Compound	Symmetry	Method	Valence-band separation E_v1 − E_v2 [eV]
Cs3Pr2ScSe6	No. 12	r2SCAN+rVV10	0.00
Nd2O4	No. 12	r²SCAN	0.41
Nd2MoO6	I41/acd	r²SCAN	0.00
Sn2(SO4)3	R-3	r²SCAN	0.00
ErPrS3	No. 11	r²SCAN	0.06
K2LaSbTe4	No. 10	r2SCAN+rVV10	0.35
Fr3LuF6	I4/m	r²SCAN	0.00
C22H28I4N4O2PtS2	No. 2	r2SCAN+rVV10	0.12
K3O6Tb2Y	No. 12	r²SCAN	0.00
InNbO3	No. 148	r²SCAN	2.90
HfNa2O6Te	No. 148	r²SCAN	0.00
AgLaSeTe	No. 14	r2SCAN+rVV10	0.03